First-principles data

With optB88-vdW, we obtain for Y$_{4}$Au$_{4}$SiGe$_{3}$ (Cm, #8) (+2.4% biaxial strain in the (010) plane, other dimensions held) a N(E) within ~0.4 eV of E$_{F}$ of 0.433 states/eV per atom.
With r2SCAN meta-GGA, we obtain for LaZnAlGaPb (P4mm) a calculated energy band gap of 0.00 eV.
With r2SCAN meta-GGA, we obtain for Mn$_{2}$RuAuSb$_{2}$ (P-4m2, #115) (+1% uniaxial strain along [110]) a total magnetic moment per atom of 1.29 Bohr magnetons per atom.
With r2SCAN meta-GGA, we obtain for Ti4ZrFe5 (P4/mmm) (at 6 GPa) a cell volume per atom of 12.9 Å^3/atom.